HSE06 (relaxed in HSE06) + transition-state theory with r²SCAN prefactors gives amorphous InGaZnO4 with an O vacancy, quenched at a rate of 3 K/ps (168-atom sample no. 7) (remark: a learned potential made the glass; not checked against measurements) a log10 of the defect's diffusivity in cm²/s (at 100 °C, Fermi level at the conduction band minimum, with trapping at charge 0) of -24.4, a log10 of the defect's diffusivity in cm²/s (at 200 °C, Fermi level at the conduction band minimum, with trapping at charge 0) of -19.4, a log10 of the defect's diffusivity in cm²/s (at 300 °C, Fermi level at the conduction band minimum, with trapping at charge 0) of -16.1 and a log10 of the defect's diffusivity in cm²/s (at 400 °C, Fermi level at the conduction band minimum, with trapping at charge 0) of -13.8.

HSE06 on r²SCAN geometries gives an O atom (bonded to 2 In and 1 Ga; 2.77 Å from the defect) at interstitial H (charge -1; as H on metal; nearest metals In at 1.9 Å, In at 2.0 Å, Ga at 3.2 Å, Ga at 3.3 Å and In at 3.3 Å) in non-crystalline In–Ga–Zn oxide with [In]:[Ga]:[Zn] = 2:1:1 (remark: such values missed their lab check; a learned potential made the glass; usually not the lowest form at this charge; the sign means little, as η is near 1) a quadrupole coupling C_Q of ¹⁷O of -5.70 MHz.

r²SCAN molecular dynamics gives the Si recoil in Si (elemental silicon) (space group No. 227) (bonded to 4 Si, 144-atom cell at 0 K, kicked along [1 0.28 0.54], 26° from pointing at a bonded neighbour, on a line that passes 1.0 Å from the Si atom 2.1 Å ahead) a farthest excursion of the struck atom (after a recoil of 6.91 eV) of 1.03 Å, a farthest excursion of the struck atom (after a recoil of 8.29 eV) of 1.21 Å, a farthest excursion of the struck atom (after a recoil of 9.95 eV) of 1.51 Å, a farthest excursion of the struck atom (after a recoil of 11.9 eV) of 2.02 Å, a farthest excursion of the struck atom (after a recoil of 14.3 eV) of 2.43 Å and a farthest excursion of the struck atom (after a recoil of 17.2 eV) of 2.68 Å.

r²SCAN predicts that a Ge DB backed by three Ge atoms near the Ge(001)/Al2O3 interface (0.6 Å into the Ge from interface 2, the lower (001) face of Ge against Al2O3, total charge +1, reaction: Ge-H + H on an anion → bare Ge + H2) (remark: one path at one site in one model; the reactants have a lower arrangement; a lower spin state wasn't relaxed; not checked against measurements) has a reaction energy (final less initial state) of 1.89 eV.

optB88-vdW//rev-vdW-DF2 predicts that the iridium (111) surface with adsorbed CH (1.03 nm² cell) has a mean formation energy per adsorbate (13.6 per nm², against CH4(g) and H2(g)) of 1.12 eV and a mean formation energy per adsorbate (15.5 per nm², against CH4(g) and H2(g)) of 1.27 eV.

GGA-PBEsol gives Re_Al in L12 scandium trialuminide (space group No. 221) (remark: not checked against measurements) a change in formation energy at a hydrostatic volume change of -1.5% of -10 meV, a change in formation energy at a hydrostatic volume change of +1.5% of 12 meV, a change in formation energy at -2% biaxial strain in the (001) plane in the most favourable orientation of -87 meV, a change in formation energy at +2% biaxial strain in the (001) plane in the most favourable orientation of -4 meV, a change in formation energy at -1% strain under uniaxial stress along [100] in the most favourable orientation of -17 meV and a change in formation energy at +1% strain under uniaxial stress along [100] in the most favourable orientation of -16 meV.

ωB97M-V//r²SCAN+rVV10 gives the reaction O-H* + Ru(EtCp)(dmpd) → O-Ru(EtCp)* + Hdmpd (Ru(EtCp)(dmpd) = (2,4-dimethylpentadienyl)(ethylcyclopentadienyl)ruthenium) on methyl-terminated amorphous SiO2 with residual OH (2.8 Si-CH3 and 1.4 OH per nm²), a model of SiOCH (1.45 nm² cell) (remark: not checked against measurements; one patch of a glass that a learned potential made; the slab may have a lower form) a reaction energy (from the separated reactants to the adsorbed products) of -0.62 eV, a reaction energy (from the separated reactants to the separated products) of 1.09 eV and a desorption energy of the gaseous product of 1.71 eV.

transition-state theory on r²SCAN+rVV10 predicts that the reaction [C2F3O2]* + MoO2Cl2 → Cl* + [C2F3O2]MoO2Cl at a full inhibitor layer of CF3COOH (bound by CF3COOH + NH2* → C2O2F3* + NH3; 3.4 per nm²) on amorphous Si3N4 with surface densities of 4.3 NH2 and 4.3 NH per nm² (1.16 nm² cell, gas at 10 Pa) (remark: not checked against measurements; its edge-sharing tetrahedra may be unusually reactive; one patch of a glass that a learned potential made; the slab has a lower form; with estimated vibrations) has a log10 of the net rate per site in s⁻¹, ignoring competing reactions (250 °C) of -13.5, a log10 of the net rate per site in s⁻¹, ignoring competing reactions (400 °C) of -10.7 and a log10 of the net rate per site in s⁻¹, ignoring competing reactions (550 °C) of -8.8.

r²SCAN with HSE06 band edges + a polaron self-interaction correction predicts that B_i in B-diniobium pentoxide (remark: a lower state may be missing) has a zero phonon line (hole capture at charge +2) of 3.33 eV, a relaxation energy (hole capture at charge +2) of 0.69 eV, a mean phonon energy (hole capture at charge +2) of 93 meV, a lower bound on the Huang Rhys factor (hole capture at charge +2) of 7.4, a classical barrier to nonradiative capture (hole capture at charge +2) of 2.51 eV and an emission width at 300 K (hole capture at charge +2) of 0.61 eV.

RPBE//rev-vdW-DF2 gives ring fragment cyclo[C(CH2CH3)(SiI3)CHCHCHCH] adsorbed on the Si-terminated CoSi2(111) facet (remark: the same calculation in rev-vdW-DF2 missed its lab check) an adsorption energy (negative if bound) of 0.33 eV and a formation energy (against CH4(g), SiH4(g), HI(g) and H2(g)) of 6.90 eV.

HSE predicts that Ni on Al's site in wurtzite AlN (space group P63mc) (net spin 3 μB at charge 0 and 2 μB at charge -1) (remark: such values missed their lab check) has a relaxation energy (charge 0, from the geometry of charge -1) of 0.66 eV, a Huang Rhys factor (charge 0, from the geometry of charge -1) of 8.0, an effective phonon energy (charge 0, along the 0/-1 configuration coordinate) of 74 meV, a relaxation energy (charge -1, from the geometry of charge 0) of 0.68 eV, a Huang Rhys factor (charge -1, from the geometry of charge 0) of 8.4 and an effective phonon energy (charge -1, along the 0/-1 configuration coordinate) of 73 meV.

transition-state theory on r²SCAN+rVV10 predicts that the reaction Si-O + NH3 → Si-NH2 + H-O of one molecule with one Si-O bond in organosilicate glass (SiCOH) with CH3/Si = 1 (Si22C22O33H66 model) (at one 1.65 Å bond picked for a low transition state and for a low product, with the attacked Si bonded to 3 O and 1 C, and the leaving O to 2 Si at an angle of 128° to the bond) (remark: not checked against measurements; the glass is a bond-switching model; no tunnelling or back reaction) has a log10 of the prefactor in s⁻¹ (including the zero-point term, 900 °C) of 11.0.

ωB97X-D3(BJ) predicts that the first-order saddle point on the gas-phase ligand-exchange pathway from RhCl3 + Zn(C2H5)2 to Rh(C2H5)Cl2 + Zn(C2H5)Cl (singlet path) has a Rh-Cl distance (breaking bond) of 2.19 Å, a Rh-Cl Mayer bond order (breaking bond) of 1.06, a Zn-C distance (breaking bond) of 1.97 Å, a Zn-C Mayer bond order (breaking bond) of 0.93, a Rh-C distance (forming bond) of 3.87 Å and a Rh-C Mayer bond order (forming bond) of 0.00.

r²SCAN gives Ge on Ta's site in B-Ta2O5 (space group C2/c) a distance from the Ge atom to its nearest neighbour, O (charge +1) of 1.79 Å, a displacement of the Ge atom from the lattice site (charge +1) of 0.20 Å, a distance from the Ge atom to its nearest neighbour, O (charge 0) of 1.85 Å, a displacement of the Ge atom from the lattice site (charge 0) of 0.16 Å, a distance from the Ge atom to its nearest neighbour, O (charge -1) of 1.83 Å and a displacement of the Ge atom from the lattice site (charge -1) of 0.12 Å.

ωB97X-D3(BJ) gives gaseous SiI(NMe2) (name: (dimethylamido)iodosilicon) a zero-point energy of 2.310 eV.

r²SCAN+rVV10 predicts that the reaction Si-C + H2O → Si-OH + H-C of one molecule with one Si-C bond in Si28B24N54C8H10 model of amorphous SiBCN with 8 at.% hydrogen (at one 1.81 Å bond picked as typical, with the attacked Si bonded to 2 N and 2 C, and the leaving C to 2 B and 2 Si at angles of 81°, 104° and 132° to the bond, at the transition state) (remark: the glass is a bond-switching model; other bonds change too; the attacked bond doesn't fully break) has a Bader charge of the attacked Si of 2.98 e, a Bader charge of the leaving C of -2.49 e, a Bader charge of the molecule's O of -1.32 e and a Bader charge of the transferred H of 0.36 e.

r²SCAN+rVV10 gives a shorted capacitor of polar (Pca21) Hf0.5Zr0.5O2 (001) between Mo(110) electrodes (8 cation planes thick, ordered alloy, bcc Mo strained to fit the film, abrupt single-domain model, polarization counted from cubic fluorite, polarized from bottom to top, with one O vacancy between cation planes 5 and 6 from the bottom, on a site that is threefold in the bulk, one per 79 Å², neutral cell, planes counted from the interface that the polarization points away from) (remark: not checked against measurements; the defect is spread over several sites) a mean cation Bader charge in cation plane 7 of 2.65 e and a mean cation Bader charge in cation plane 8 of 2.20 e.

PBEsol + Boltzmann transport with a constant relaxation time gives LaPd2Al3 (space group No. 191) (r2SCAN structure) (remark: the same calculation in r2SCAN missed its lab check on Hall coefficients for a constant mean free path) an ordinary weak-field Hall coefficient at 295 K (negative if electron-like) (field along a) of -0.048 ×10⁻¹⁰ m³/C, an ordinary weak-field Hall coefficient at 295 K (negative if electron-like) (field along c) of 1.49 ×10⁻¹⁰ m³/C and an ordinary weak-field Hall coefficient at 295 K (negative if electron-like) (averaged over directions) of 0.463 ×10⁻¹⁰ m³/C.

RPBE//rev-vdW-DF2 predicts that the SiOC(CH3)(CHC(CH3)(O)) surface species on Ru(0001) (remark: the same calculation in rev-vdW-DF2 missed its lab check; some starts fell apart, so it may be short-lived) has a formation energy (against CH4(g), H2O(g), SiH4(g) and H2(g)) of 5.46 eV.

rev-vdW-DF2 predicts that CH3CH2CH2CH2* on NiSi(010) (Ni/Si termination, cell with b < a < c) (remark: this method missed its lab check) has a formation energy (against CH4(g) and H2(g)) of 1.43 eV.

rev-vdW-DF2 gives the reaction Ru(Me-amd)* → Ru(CH3NC(CH3)NCH2)* + H* on Ru/Si-terminated CsCl-type RuSi(110) (Me-amd: N,N'-dimethylacetamidinate) a C-H distance in the transition state (breaking bond) of 1.83 Å, a magnitude of the transition state's imaginary frequency (rigid slab) of 552 cm-1, a net Bader charge on the adsorbate in the transition state of -0.41 e and a zero-point correction to the forward barrier of -0.15 eV.

transition-state theory on optB88-vdW//r²SCAN+rVV10 predicts that the reaction Mo(MeCp)(CO)2(NO) → Mo(MeCp)(CO)2(NO)* (between the inhibitors; Mo(MeCp)(CO)2(NO) = dicarbonyl(methylcyclopentadienyl)(nitrosyl)molybdenum) at a full inhibitor layer of butanethiol (bound by BuSH → C4H9S* + ½ H2; 5.9 per nm²), less one molecule per cell, on bare Mo(110) (1.54 nm² cell, gas at 10 Pa) (remark: not checked against measurements; from a constrained structure, not a true saddle; other bonds change too; the inhibitors move aside, over an unknown barrier; the top may be a constrained point on the way into the layer; with estimated vibrations) has a log10 of the net rate per site in s⁻¹, ignoring competing reactions (150 °C) of -9.9, a log10 of the net rate per site in s⁻¹, ignoring competing reactions (250 °C) of -8.4 and a log10 of the net rate per site in s⁻¹, ignoring competing reactions (350 °C) of -7.3.

PBE0-D3(BJ)/SMD//B3LYP-D4 predicts that hydrolysis of the Ge–Ge bond in the SiGe cluster model Ge(SiH3)2(OH)-GeH3 in aqueous solution (3 further explicit waters, in pure water, associative path) (remark: this method missed its lab check) has a Gibbs energy of the reactant complex relative to the separated reactants (25 °C) of 10.6 kJ/mol, a Gibbs energy of the first intermediate relative to the separated reactants (adduct, 25 °C) of 124.8 kJ/mol, a Gibbs energy of the second transition state relative to the separated reactants (Ge-Ge breaks, 25 °C) of 141.4 kJ/mol, a Gibbs energy of the second intermediate relative to the separated reactants (with the bond broken and a new group on the center, 25 °C) of 137.6 kJ/mol, a Gibbs energy of the third intermediate relative to the separated reactants (with the bond broken and a new group on the center, 25 °C) of 131.3 kJ/mol and a Gibbs energy of the product complex relative to the separated reactants (25 °C) of 29.9 kJ/mol.

B2GP-PLYP-D3(BJ)//ωB97X-D3(BJ) predicts that gaseous Mo(C4H6)(CO)4 (name: (butadiene)tetracarbonylmolybdenum) (remark: not checked against measurements) has a vertical ionization energy of 7.81 eV, an adiabatic ionization energy of 7.61 eV, a vertical electron affinity of 0.43 eV, an adiabatic electron affinity (the anion is rearranged) of 0.96 eV and an anion vertical detachment energy (the anion is rearranged) of 1.86 eV.

rev-vdW-DF2 gives the reaction Nb(N(CH3)2)5(g) + Si2H6(g) → NbSi2(s) + 5 CH3NCH2(g) + 11/2 H2(g) (remark: this method missed its lab check, putting depositions too far uphill) an electronic reaction energy of 4.42 eV, a reaction free energy with each gas at 1 bar (200 °C) of -2.16 eV, a reaction free energy with each gas at 1 bar (300 °C) of -3.33 eV and a reaction free energy with each gas at 1 bar (400 °C) of -4.50 eV.

CCSD(T)//ωB97X-D3(BJ) gives the gas-phase dissociation Sn(vinyl) → Sn + C2H3 (remark: not checked against measurements; an atom's spin-orbit lowering may be too small) a bond dissociation energy at 0 K of 2.63 eV.

RPBE//rev-vdW-DF2 predicts that CH3OH adsorbed on N/Ti-terminated TiN(100) (remark: the same calculation in rev-vdW-DF2 missed its lab check) has an adsorption energy (negative if bound) of -0.14 eV and a formation energy (against CH4(g), H2O(g) and H2(g)) of 1.14 eV.

r²SCAN predicts that the (Si_Zr + N_O) complex in monoclinic zirconium(IV) oxide (charge +3, on the O site with 3 Zr at 2.05 to 2.16 Å) has a Bader charge of O (mean over 2 atoms 3.4 Å from the defect's centre) of -1.32 e, a Bader charge of Zr (one atom 3.5 Å from the defect's centre) of 2.64 e, a Bader charge of O (one atom 3.5 Å from the defect's centre) of -1.37 e, a Bader charge of O (one atom 4.2 Å from the defect's centre) of -1.30 e and a Bader charge of O (one atom 5.4 Å from the defect's centre) of -1.33 e.

r²SCAN predicts that a Zn atom (bonded to 5 O; to 4 O without the defect; 3.55 Å from the defect) at an O vacancy (charge +2; the missing O was bonded to 2 In, 1 Ga and 1 Zn; nearest metals Zn at 1.8 Å, Ga at 2.5 Å, In at 2.6 Å, In at 2.7 Å and Zn at 3.5 Å) in non-crystalline In–Ga–Zn oxide with [In]:[Ga]:[Zn] = 4:2:3 (remark: not checked against measurements; a learned potential made the glass; the structure isn't a minimum in HSE06; without the cell's charged background, about 0.2 eV higher per unit of positive charge; with the core hole its sign may differ) has an initial-state Zn 1s binding-energy shift (relative to its element's mean in the defect-free film) of 0.08 eV and an initial-state Zn 1s binding-energy shift (relative to the same atom without the defect) of 0.06 eV.

r²SCAN gives Cu (copper) (space group No. 225) (under a constant hydrostatic tension of 2 GPa, in shear on (111) along [11-2], other stresses relaxed, stress and strain counted from the hydrostatic state) a strain enthalpy (at 1.4% shear strain) of 0.3 meV/atom, a strain enthalpy (at 3.5% shear strain) of 1.5 meV/atom, a strain enthalpy (at 7% shear strain) of 5.3 meV/atom, a strain enthalpy (at 10.5% shear strain) of 10.5 meV/atom, a strain enthalpy (at 11.4% shear strain) of 11.9 meV/atom and a strain enthalpy (at 12.2% shear strain) of 13.2 meV/atom.

RPBE gives D022 niobium trialuminide (D022 structure) (remark: not checked against measurements) a Fermi surface area summed over both spins of 4.20 Å⁻², a mean Fermi velocity of 3.93 ×10⁵ m/s and a density of states at the Fermi level of 0.166 states/(eV atom).

r²SCAN+rVV10 predicts that Pca2₁ Hf0.5Zr0.5O2 with 6.25% Gd on cation sites, compensated by vacancies on 1.56% of O sites ((111) film at +2% biaxial strain, one quasi-random Hf15Zr15Gd2O63 cell) (remark: not checked against measurements) has a mean static permittivity (at fixed strain) of 26.4, a static permittivity normal to the film (at fixed strain) of 25.0, a mean optical permittivity of 4.83, a static permittivity along the long axis a (at fixed strain) of 21.4, a static permittivity along b (at fixed strain) of 27.4 and a static permittivity along the polar axis c (at fixed strain) of 30.5.